## GeO4Ti (I41md)
r²SCAN results
density ρ: 5.17 g cm⁻³
energy relative to competing phases: 50 meV per atom
cohesive energy (E_coh): 5.84 eV per atom

## Sc3Ni2Si3 (Cmcm)
linear response in r2SCAN results
λ: 0.23

## ordered Zr0.5Ti0.5Te2 (P2/m)
r2SCAN+rVV10, for the best-conducting or the mean polarisation results
remark: above a zero of ε1 at 0.49 eV that is too damped to count
lowest plasmon resonance energy (max-conductivity or avg. polarization): 17.31 eV

## LaMn2Ni3(20-21) slab (P6/mmm)
r²SCAN results
γ_surf: 1.62 J/m²

## Pd4Sb2Sr (P42/mnm)
Meep, on r2SCAN results
wire grid polarizer contrast ratio at 365 nm: 16.4 dB
transmittance of the wire-grid polariser at a wavelength of 365 nm: 62 %

## aluminate sodalite Al6Cd4O12Te
r²SCAN results
r2SCAN BTE 4ph share of heat-carrying phonon scattering at T = 300 K: 9.0 %

## Fe-langasite Fe3O14Si2Sr3Ta
HSE06, on the structure from r2SCAN+U results
high-frequency dielectric constant: 3.49

## LiNbO3-type MgO3Sn(01-12) slab
r²SCAN results
remark: may be polar
γ_surf: 1.87 J/m²